LaTiTaIr2 (I-4m2) was studied in r2SCAN meta-GGA, where its intraband plasma frequency equals 3.94 eV, its RMS Fermi velocity equals 4.55 ×10⁵ m/s, its ρ0λ product equals 14.9 ×10⁻¹⁶ Ω m², its lowest plasma frequency ωp equals 2.82 eV, its ωp,max equals 4.39 eV and its ρλ product along the best axis equals 12.2 ×10⁻¹⁶ Ω m².
YZrCu4Si4 (P4/mmm) was studied in r2SCAN meta-GGA, where its intraband plasma frequency equals 4.15 eV, its RMS Fermi velocity equals 6.63 ×10⁵ m/s, its ρ0λ product equals 20.1 ×10⁻¹⁶ Ω m², its lowest plasma frequency ωp equals 4.11 eV, its ωp,max equals 4.24 eV and its ρλ product along the best axis equals 18.3 ×10⁻¹⁶ Ω m².
Within r2SCAN meta-GGA, Mg2Pd5As2 (P4/mmm) is found to have an intraband plasma frequency of 3.95 eV, an RMS Fermi velocity of 5.70 ×10⁵ m/s, a ρ0λ product of 19.5 ×10⁻¹⁶ Ω m², a lowest plasma frequency ωp of 3.79 eV, an ωp,max of 4.03 eV and a ρλ product along the best axis of 18.1 ×10⁻¹⁶ Ω m².
Within r2SCAN meta-GGA, Th7Ir3 (P6_3mc) is found to have an intraband plasma frequency of 1.98 eV, an RMS Fermi velocity of 1.95 ×10⁵ m/s, a ρ0λ product of 26.8 ×10⁻¹⁶ Ω m², a lowest plasma frequency ωp of 1.86 eV, an ωp,max of 2.04 eV and a ρλ product along the best axis of 25.8 ×10⁻¹⁶ Ω m².
Within r²SCAN+rVV10, BaSr2Zn2Ge2 (R-3m) is found to have an intraband plasma frequency of 1.72 eV, an RMS Fermi velocity of 3.59 ×10⁵ m/s, a ρ0λ product of 61.5 ×10⁻¹⁶ Ω m², a lowest plasma frequency ωp of 1.52 eV, an ωp,max of 1.82 eV and a ρλ product along the best axis of 54.8 ×10⁻¹⁶ Ω m².
BaNiAl4 (Pmma) was studied in r2SCAN meta-GGA, where its intraband plasma frequency equals 3.13 eV, its RMS Fermi velocity equals 5.11 ×10⁵ m/s, its ρ0λ product equals 27.2 ×10⁻¹⁶ Ω m², its lowest plasma frequency ωp equals 3.00 eV, its ωp,max equals 3.20 eV and its ρλ product along the best axis equals 24.9 ×10⁻¹⁶ Ω m².
Ca4IrSn (C2/c) was studied in r2SCAN meta-GGA, where its intraband plasma frequency equals 1.92 eV, its RMS Fermi velocity equals 2.67 ×10⁵ m/s, its ρ0λ product equals 39.7 ×10⁻¹⁶ Ω m², its lowest plasma frequency ωp equals 1.77 eV, its ωp,max equals 2.15 eV and its ρλ product along the best axis equals 33.1 ×10⁻¹⁶ Ω m².
ZrRhP (Pnma) was studied in r2SCAN meta-GGA, where its intraband plasma frequency equals 0.97 eV, its RMS Fermi velocity equals 2.84 ×10⁵ m/s, its ρ0λ product equals 164 ×10⁻¹⁶ Ω m², its lowest plasma frequency ωp equals 0.94 eV, its ωp,max equals 1.03 eV and its ρλ product along the best axis equals 154 ×10⁻¹⁶ Ω m².
Sc3Ru2Si3 (Cmcm) was studied in r2SCAN meta-GGA, where its intraband plasma frequency equals 2.24 eV, its RMS Fermi velocity equals 2.97 ×10⁵ m/s, its ρ0λ product equals 31.3 ×10⁻¹⁶ Ω m², its lowest plasma frequency ωp equals 1.56 eV, its ωp,max equals 2.95 eV and its ρλ product along the best axis equals 19.1 ×10⁻¹⁶ Ω m².
Within r²SCAN+rVV10, C12H2AgCl2N4 (P2/c) is found to have an intraband plasma frequency of 0.83 eV, an RMS Fermi velocity of 1.91 ×10⁵ m/s, a ρ0λ product of 138 ×10⁻¹⁶ Ω m², a lowest plasma frequency ωp of 0.29 eV, an ωp,max of 1.35 eV and a ρλ product along the best axis of 51.7 ×10⁻¹⁶ Ω m².
YZn4 (I4/mmm) was studied in r2SCAN meta-GGA, where its intraband plasma frequency equals 6.34 eV, its RMS Fermi velocity equals 7.62 ×10⁵ m/s, its ρ0λ product equals 9.77 ×10⁻¹⁶ Ω m², its lowest plasma frequency ωp equals 6.28 eV, its ωp,max equals 6.38 eV and its ρλ product along the best axis equals 9.47 ×10⁻¹⁶ Ω m².
Sc4TiRh5 (P4/mmm) was studied in r2SCAN meta-GGA, where its intraband plasma frequency equals 3.61 eV, its RMS Fermi velocity equals 3.81 ×10⁵ m/s, its ρ0λ product equals 15.5 ×10⁻¹⁶ Ω m², its lowest plasma frequency ωp equals 3.58 eV, its ωp,max equals 3.69 eV and its ρλ product along the best axis equals 15.3 ×10⁻¹⁶ Ω m².
ε-Fe2N (P-31m) was studied in r2SCAN meta-GGA, where its intraband plasma frequency equals 2.69 eV, its RMS Fermi velocity equals 2.47 ×10⁵ m/s, its ρ0λ product equals 18.0 ×10⁻¹⁶ Ω m², its lowest plasma frequency ωp equals 2.52 eV, its ωp,max equals 2.99 eV and its ρλ product along the best axis equals 15.2 ×10⁻¹⁶ Ω m².
Within r2SCAN meta-GGA, TaMoCo6 (Pmm2) is found to have an intraband plasma frequency of 2.57 eV, an RMS Fermi velocity of 2.46 ×10⁵ m/s, a ρ0λ product of 19.8 ×10⁻¹⁶ Ω m², a lowest plasma frequency ωp of 1.79 eV, an ωp,max of 3.33 eV and a ρλ product along the best axis of 12.1 ×10⁻¹⁶ Ω m².
Within r2SCAN meta-GGA, RhInSb (F-43m) is found to have an intraband plasma frequency of 5.88 eV, an RMS Fermi velocity of 8.26 ×10⁵ m/s and a ρ0λ product of 12.3 ×10⁻¹⁶ Ω m².
Within r²SCAN+rVV10, ZnAlSb2 (I-42d) is found to have an intraband plasma frequency of 4.17 eV, an RMS Fermi velocity of 5.74 ×10⁵ m/s, a ρ0λ product of 18.0 ×10⁻¹⁶ Ω m², a lowest plasma frequency ωp of 4.07 eV, an ωp,max of 4.37 eV and a ρλ product along the best axis of 16.8 ×10⁻¹⁶ Ω m².